Simulation summary

Q: What does HSE06 give for a neutral vacant zirconium site (17-fold site) in Zr5Sn3N (space group P63/mcm, #193) (36-atom supercell, referenced to the pure elements) (remark: doubtful: it includes the strain energy of another functional's geometry)?
A: The defect formation energy is 3.47 eV.

Task: estimate the r2SCAN result for a neutral vacant indium site (site 1 of 3) in In5Sn2 (space group C2/m, #12) (supercell size: 28 atoms).
Answer: density of states within about 0.4 eV of the Fermi level 0.453 states/eV per atom

Q: What does CHGNet 0.3.0 (machine-learned potential) give for SrCeI4(100) surface (space group C2/c, #15) (4.2 Å thin film)?
A: The surface energy is 0.17 J/m².

Q: What does r2SCAN+D3(BJ) give for a phosphorus atom occupying a tellurium lattice site (site 1 of 2) in Hf5S2Se6Te2 (space group P3m1, #156) (1 of 6 replaced)?
A: The substitution energy is 1.05 eV.

Q: What does HSE06 give for TaFeSi(100) surface (space group Pnma, #62) (9.2 Å thin film)?
A: The density of states within about 0.2 eV of the Fermi level is 0.309 states/eV per atom, the spin polarisation near the Fermi level is 9.59 % and the largest spin moment on one atom is 2.985 μB.

Task: estimate the MACE-MPA-0 (machine-learned potential) result for Zr4TiMn7V4 (space group I4mm, #107).
Answer: volume 14.4 Å³ per atom

Task: estimate the HSE06 result for a neutral Pb-on-Br antisite (site 2 of 2) in Na2PbMnBr6 (space group R3) (30-atom cell).
Answer: calculated widest gap near the Fermi level 1.668 eV, calculated gap between filled and empty levels 0.904 eV, net spin moment of the cell 16 μB and largest spin moment on one atom 4.566 μB

Q: What does PET-OMat-S (machine-learned potential) give for Co2Ni3Cu2Al7 (space group Amm2)?
A: The energy of formation is -0.52 eV per atom.

Task: estimate the PBEsol result for K3RbCl8F4 (space group I4/mmm, #139).
Answer: energy of formation -1.43 eV per atom

Q: What does PBEsol give for ScIn2N3 (space group P3m1, #156)?
A: The mean electron mass is 0.13 electron masses.

Task: estimate the PET-MAD-S 1.6 (machine-learned potential) result for the (110) surface of NaTaN2 (space group I-42d) (11.3 Å film).
Answer: surface energy 1.94 J/m²

Q: What does HSE06 give for MoSi2-type Au2Al?
A: The density of states within about 0.2 eV of the Fermi level is 0.207 states/eV per atom and the mean Fermi velocity is 13.24 10⁵ m/s.

Q: What does r2SCAN give for Ta3Nb3W4Mo2 (space group I4/mmm, #139)?
A: The volume is 16.8 Å³ per atom.

Task: estimate the PBEsol result for an indium atom occupying a gallium lattice site in Ca5Ga2Al (space group Fmmm, #69) (1 of 8 replaced).
Answer: substitution energy 0.18 eV

Task: estimate the BEEF-vdW result for ScBiSe3 (space group P21/m, #11).
Answer: mean electron mass 0.66 electron masses

Q: What does PBEsol give for CuPSe (space group Pnma, #62)?
A: The lowest optical phonon at the zone centre (negative if imaginary) is 45.06 cm⁻¹.